Calculated properties

Q: What does SevenNet-0+D3(BJ) (machine-learned potential) give for a neutral missing S atom (v_S) (site 4 of 5) in Mo4S5Se3 [No. 156] (vs. pure elements, 36 atoms/cell)?
A: The energy of formation is 3.16 eV.

Task: estimate the GGA-PBEsol result for yttrium oxytelluride (Y2O2Te) [No. 139].
Answer: hole effective mass (harmonic mean over directions) 0.406 m0